Computed values

Crystal	Symmetry	Method	Result
Pd15PtBi4	P4/mmm	r2SCAN	Bader volume averaged over Pd sites 16.2 Å³; Bader volume averaged over Pt sites 17.8 Å³; Bader volume averaged over Bi sites 18.6 Å³
La$_{2}$Cu$_{7}$Zn$_{3}$	P2/m, monoclinic	r2SCAN	Bader volume averaged over La sites 21.6 Å³; Bader volume averaged over Cu sites 15.0 Å³; Bader volume averaged over Zn sites 15.7 Å³
Ba$_{4}$Ge$_{2}$O	P2$_{1}$/m, monoclinic	r2SCAN	Bader volume averaged over Ba sites 33.1 Å³; Bader volume averaged over Ge sites 46.8 Å³; Bader volume averaged over O sites 17.9 Å³
Sr2Ru3O10	P-1	r2SCAN	Bader volume averaged over Sr sites 17.6 Å³; Bader volume averaged over Ru sites 9.8 Å³; Bader volume averaged over O sites 13.5 Å³
PbCrAsO6	P312	r2SCAN+U	Bader volume averaged over Pb sites 20.7 Å³; Bader volume averaged over Cr sites 6.4 Å³; Bader volume averaged over As sites 5.9 Å³; Bader volume averaged over O sites 13.2 Å³
MgAuO$_{2}$	Cmmm, orthorhombic	r2SCAN	Bader volume averaged over Mg sites 4.8 Å³; Bader volume averaged over Au sites 17.5 Å³; Bader volume averaged over O sites 12.8 Å³
C$_{15}$H$_{12}$N$_{4}$	P$\bar{1}$, triclinic	r2SCAN+rVV10	Bader volume averaged over C sites 9.6 Å³; Bader volume averaged over H sites 6.2 Å³; Bader volume averaged over N sites 18.9 Å³
SrPd$_{2}$SnBi	P4/nmm, tetragonal	r2SCAN	Bader volume averaged over Sr sites 20.1 Å³; Bader volume averaged over Pd sites 23.8 Å³; Bader volume averaged over Sn sites 24.6 Å³; Bader volume averaged over Bi sites 28.9 Å³
HoNiO$_{3}$	Pnma, orthorhombic	r2SCAN+U	Bader volume averaged over Ho sites 12.2 Å³; Bader volume averaged over Ni sites 7.3 Å³; Bader volume averaged over O sites 10.9 Å³
Y$_{2}$NiAs	Amm2, orthorhombic	r2SCAN	Bader volume averaged over Y sites 16.4 Å³; Bader volume averaged over Ni sites 24.5 Å³; Bader volume averaged over As sites 28.0 Å³
CsCuS6	P-1	r2SCAN+rVV10	Bader volume averaged over Cs sites 35.9 Å³; Bader volume averaged over Cu sites 14.0 Å³; Bader volume averaged over S sites 24.7 Å³
Li3Se6UY2	C2/m, no. 12	r2SCAN	Bader volume averaged over Li sites 4.2 Å³; Bader volume averaged over Y sites 15.1 Å³; Bader volume averaged over U sites 22.0 Å³; Bader volume averaged over Se sites 36.8 Å³
Sb$_{2}$Se	P1, triclinic	r2SCAN+rVV10	Bader volume averaged over Sb sites 30.8 Å³; Bader volume averaged over Se sites 33.3 Å³
Mg$_{2}$Cd$_{3}$Se$_{5}$	I$\bar{4}$m2, tetragonal	r2SCAN+rVV10	Bader volume averaged over Mg sites 6.8 Å³; Bader volume averaged over Cd sites 22.0 Å³; Bader volume averaged over Se sites 38.9 Å³
MgPa$_{4}$O$_{10}$	I4/m, tetragonal	r2SCAN	Bader volume averaged over Mg sites 5.4 Å³; Bader volume averaged over Pa sites 15.4 Å³; Bader volume averaged over O sites 12.6 Å³
Y6AuTe3Se2	C2/m	r2SCAN+rVV10	Bader volume averaged over Y sites 16.5 Å³; Bader volume averaged over Au sites 38.8 Å³; Bader volume averaged over Te sites 40.0 Å³; Bader volume averaged over Se sites 32.7 Å³
Ta$_{3}$Ru$_{4}$Zn	P4/mmm, tetragonal	r2SCAN	Bader volume averaged over Ta sites 13.0 Å³; Bader volume averaged over Ru sites 17.6 Å³; Bader volume averaged over Zn sites 11.3 Å³
Ni$_{2}$BiAs	Pbcm, orthorhombic	r2SCAN	Bader volume averaged over Ni sites 12.4 Å³; Bader volume averaged over Bi sites 23.7 Å³; Bader volume averaged over As sites 18.1 Å³
Li$_{2}$Ba$_{3}$V$_{2}$O$_{7}$Cl$_{4}$	C2/m, monoclinic	r2SCAN	Bader volume averaged over Li sites 3.3 Å³; Bader volume averaged over Ba sites 24.6 Å³; Bader volume averaged over V sites 7.4 Å³; Bader volume averaged over O sites 16.7 Å³; Bader volume averaged over Cl sites 29.3 Å³
Pb$_{2}$EuS$_{3}$	P$\bar{3}$m1, trigonal	r2SCAN+rVV10	Bader volume averaged over Pb sites 24.6 Å³; Bader volume averaged over Eu sites 19.8 Å³; Bader volume averaged over S sites 29.2 Å³
Sc$_{4}$Ta$_{2}$Sn$_{3}$C$_{3}$	C2/c, monoclinic	r2SCAN	Bader volume averaged over Sc sites 10.6 Å³; Bader volume averaged over Ta sites 15.2 Å³; Bader volume averaged over Sn sites 28.8 Å³; Bader volume averaged over C sites 15.1 Å³
CsAsF$_{4}$	P2$_{1}$, monoclinic	r2SCAN	Bader volume averaged over Cs sites 36.4 Å³; Bader volume averaged over As sites 16.2 Å³; Bader volume averaged over F sites 16.8 Å³
La$_{2}$Mg$_{15}$Zn$_{2}$	R$\bar{3}$m, rhombohedral	r2SCAN	Bader volume averaged over La sites 30.2 Å³; Bader volume averaged over Mg sites 13.2 Å³; Bader volume averaged over Zn sites 32.6 Å³
Tl2CrF5	P4/mmm	r2SCAN+U	Bader volume averaged over Tl sites 29.1 Å³; Bader volume averaged over Cr sites 7.3 Å³; Bader volume averaged over F sites 14.5 Å³